First-principles data

FrAuThTe3 in Cmcm, 197Au Mössbauer spectrum / r²SCAN+rVV10 / quadrupole splitting (Au) -0.38 mm/s / field gradient Vzz (Au) -3.60 ×10²¹ V/m² / field gradient's asymmetry (Au) 0.01
AlAu₄Ag₄ in I4/mmm, 197Au Mössbauer spectrum / DFT-r2SCAN / quadrupole splitting (Au) 0.77 mm/s / field gradient Vzz (Au) 6.31 ×10²¹ V/m² / field gradient's asymmetry (Au) 0.99
AuSiTe in C2/m, 197Au Mössbauer spectrum / r²SCAN+rVV10 / quadrupole splitting (Au) -3.53 mm/s / field gradient Vzz (Au) -29.2 ×10²¹ V/m² / field gradient's asymmetry (Au) 0.95
AuGeP₂O₈ in C2/m, 197Au Mössbauer spectrum / DFT-r2SCAN / quadrupole splitting (Au) 1.51 mm/s / field gradient Vzz (Au) 14.2 ×10²¹ V/m² / field gradient's asymmetry (Au) 0.19
GaIrNiSc in I4̄m2, 193Ir Mössbauer spectrum / DFT-r2SCAN / quadrupole splitting (Ir) 0.93 mm/s / field gradient Vzz (Ir) 6.02 ×10²¹ V/m² / field gradient's asymmetry (Ir) 0.00
SnAu₂La₅ in I4/mcm, 197Au Mössbauer spectrum / DFT-r2SCAN / quadrupole splitting (Au) 0.96 mm/s / field gradient Vzz (Au) 8.52 ×10²¹ V/m² / field gradient's asymmetry (Au) 0.64
In₄AuAg₃Sr₂ in P4̄m2, 197Au Mössbauer spectrum / DFT-r2SCAN / quadrupole splitting (Au) 0.29 mm/s / field gradient Vzz (Au) 2.78 ×10²¹ V/m² / field gradient's asymmetry (Au) 0.00
YSc2Au in Immm, 197Au Mössbauer spectrum / DFT-r2SCAN / quadrupole splitting (Au) -1.36 mm/s / field gradient Vzz (Au) -11.7 ×10²¹ V/m² / field gradient's asymmetry (Au) 0.77
CrIrPt2 in P4/mmm, 193Ir Mössbauer spectrum / DFT-r2SCAN / quadrupole splitting (Ir) -0.55 mm/s / field gradient Vzz (Ir) -3.59 ×10²¹ V/m² / field gradient's asymmetry (Ir) 0.00
IrPdNiO₆ in P3̄1c, 193Ir Mössbauer spectrum / DFT-r2SCAN / quadrupole splitting (Ir) 0.97 mm/s / field gradient Vzz (Ir) 6.30 ×10²¹ V/m² / field gradient's asymmetry (Ir) 0.00
IrNiCrW in Pmmm, 193Ir Mössbauer spectrum / DFT-r2SCAN / quadrupole splitting (Ir) -1.79 mm/s / field gradient Vzz (Ir) -11.6 ×10²¹ V/m² / field gradient's asymmetry (Ir) 0.03
SnAuPd₄ in C2/m, 197Au Mössbauer spectrum / DFT-r2SCAN / quadrupole splitting (Au) 1.29 mm/s / field gradient Vzz (Au) 12.1 ×10²¹ V/m² / field gradient's asymmetry (Au) 0.16
AuLa₃GeSe₇ in P6₃, 197Au Mössbauer spectrum / r²SCAN+rVV10 / quadrupole splitting (Au) 3.70 mm/s / field gradient Vzz (Au) 34.9 ×10²¹ V/m² / field gradient's asymmetry (Au) 0.00
HfIr2Au in P4/mmm, 193Ir Mössbauer spectrum / DFT-r2SCAN / quadrupole splitting (Ir) 1.32 mm/s / field gradient Vzz (Ir) 8.56 ×10²¹ V/m² / field gradient's asymmetry (Ir) 0.14
Sr2IrSi2 in C2/m, 193Ir Mössbauer spectrum / DFT-r2SCAN / quadrupole splitting (Ir) -1.59 mm/s / field gradient Vzz (Ir) -9.20 ×10²¹ V/m² / field gradient's asymmetry (Ir) 0.86
AuV₁₂Si₃ in Pmmm, 197Au Mössbauer spectrum / DFT-r2SCAN / quadrupole splitting (Au) -0.69 mm/s / field gradient Vzz (Au) -5.99 ×10²¹ V/m² / field gradient's asymmetry (Au) 0.70
AuRh₂Mg₃Y₃ in P6̄2m, 197Au Mössbauer spectrum / DFT-r2SCAN / quadrupole splitting (Au) 1.43 mm/s / field gradient Vzz (Au) 13.5 ×10²¹ V/m² / field gradient's asymmetry (Au) 0.00
AuRhNbTa in P4mm, 197Au Mössbauer spectrum / DFT-r2SCAN / quadrupole splitting (Au) -1.13 mm/s / field gradient Vzz (Au) -10.7 ×10²¹ V/m² / field gradient's asymmetry (Au) 0.00
Ca2Pt4AuGe3 in P-4m2, 197Au Mössbauer spectrum / DFT-r2SCAN / quadrupole splitting (Au) -0.43 mm/s / field gradient Vzz (Au) -4.09 ×10²¹ V/m² / field gradient's asymmetry (Au) 0.00
Al₆Cu₅Ir in Immm, 193Ir Mössbauer spectrum / DFT-r2SCAN / quadrupole splitting (Ir) -0.76 mm/s / field gradient Vzz (Ir) -4.61 ×10²¹ V/m² / field gradient's asymmetry (Ir) 0.68
Au₂PtSr₆ in P2₁/c, 197Au Mössbauer spectrum / DFT-r2SCAN / quadrupole splitting (Au) -0.89 mm/s / field gradient Vzz (Au) -8.11 ×10²¹ V/m² / field gradient's asymmetry (Au) 0.49
RbAuTe in Pmma, 197Au Mössbauer spectrum / r²SCAN+rVV10 / quadrupole splitting (Au) -4.60 mm/s / field gradient Vzz (Au) -41.8 ×10²¹ V/m² / field gradient's asymmetry (Au) 0.47
CuIr₂Hf in P4/mmm, 193Ir Mössbauer spectrum / DFT-r2SCAN / quadrupole splitting (Ir) 2.04 mm/s / field gradient Vzz (Ir) 12.3 ×10²¹ V/m² / field gradient's asymmetry (Ir) 0.70
Zn₆AuHf₂ in P3̄m1, 197Au Mössbauer spectrum / DFT-r2SCAN / quadrupole splitting (Au) 0.77 mm/s / field gradient Vzz (Au) 7.28 ×10²¹ V/m² / field gradient's asymmetry (Au) 0.00